I<sub>2</sub>La<sub>2</sub>Te (R-3m) | r2SCAN (remark: without dispersion, so weakly bound layers or chains may lie too far apart) | lattice parameter a (hexagonal setting) 4.559 Å | c-axis length of the hexagonal unit cell 33.669 Å
amorphous Si<sub>3</sub>N<sub>4</sub> with 4.3×10¹⁴ cm⁻² NH<sub>2</sub> and 4.3×10¹⁴ cm⁻² NH, reaction NH2* + OctPO3H2 → C8H18O3P* + NH3 (OctPO3H2 = octylphosphonic acid), 2.33 nm² supercell | r²SCAN+rVV10 (remark: not checked against measurements; its edge-sharing tetrahedra may be unusually reactive; one patch of a glass that a learned potential made; other bonds change too; the slab has a lower form) | ΔE<sub>rxn</sub> (separated reactants → adsorbed products) -2.19 eV | overall energy change of reaction from isolated reactants to isolated products -1.31 eV | energy of desorption of the volatile product 0.89 eV